{"formula": "Nb3Ir4Zn", "sg": "P4/mmm", "xc": "DFT (PBEsol)", "mean density of states in a window of roughly ±0.4 eV centred on E_F [states/eV per atom]": 0.776}
{"formula": "YScInN3", "sg": "Pmmn", "case": "(010)-oriented surface, film thickness 9.4 Å", "xc": "DFT-LDA", "ionization potential [eV]": 4.24}
{"formula": "MnAu2Zn", "sg": "Fm-3m", "case": "(110)-oriented surface, film thickness 8.9 Å", "xc": "HSE06 hybrid DFT", "remark": "doubtful: it includes the strain energy of another functional's geometry", "γ_surf [J/m2]": 0.93}
{"formula": "SrRuOsO6", "sg": "P312", "case": "S_O, 16.7% S-doped", "xc": "WC", "remark": "doubtful: a missing or small moment may come from starting with too little spin, or none", "largest local spin magnetic moment μ_spin [Bohr magnetons]": 0.000}